Calculated properties

Crystal & Space group & System & Theory & Surface formation energy [J m-2] \\
\hline
V₃W₄Mo₄ & C2/m, #12 & (5 1 0) surface plane & r2SCAN & 3.4 \\
Ni3IrSi4 & Pm & (011) surface, no spin & r2SCAN & 1.7 \\
Ta11NiSi24 & C2 & (110) surface, no spin & r2SCAN & 2.0 \\
V₆CoPd & Pm3̄, #200 & (2 1 1) surface plane & r2SCAN & 2.6 \\